With r²SCAN, we obtain for a neutral Cu-site vacancy in La2CuRhO6 (P21/c, #14) a change of the net moment by a vacancy of 1 μB.

With r²SCAN+D4, we obtain for H4Si3O4 (P21/c, #14) an exfoliation energy of 10.0 meV/Å².

Calculations on interstitial He in Sc6Os6AuGa16 (Fm-3m) with r²SCAN yield a binding energy of one added He atom of -0.52 eV, a volume that one added He atom takes up of 4.0 Å³ and a change of the cell's net moment with one He atom added of 0.00 μB.

Calculations on SnO(SeO4) (C2/c, #15) with r²SCAN+rVV10 yield a net moment of 0.00 μB/atom.

With r²SCAN, we obtain for Mn2FeN3 (Cmcm, #63) an energy of formation of -0.40 eV/atom.

With r²SCANh, we obtain for Mg6Zn8Ti9O32 (R-3m) a volume of 10.7 Å³/atom.

With r²SCAN+U, we obtain for Ba7BiCu4Ir4O24 (P42, #77) an energy of formation of -1.78 eV/atom.

Calculations on Ca5Ir2ICl (R3m) with r²SCAN yield a share of the equilibrium shape on {001} of 41 %.